crystal	symmetry	case	observed	functional	calculated band gap [eV]
rhombohedral OsRbF6	#148	lattice fixed to that of KOsF6	-	HSE06	3.64
cubic tungsten triselenide	#221	+0.8% (001) biaxial strain	-	HSE06	0.00
PbCl2	P21/m	+0.5% biaxial strain in the (100) plane	unstrained PbCl2 (orthorhombic, Pnma): band gap 4.88 eV (298 K)	rMGGAC	4.06
rhombohedral B2PSb	#160	-	-	GW (G0W0@HSE06)	1.04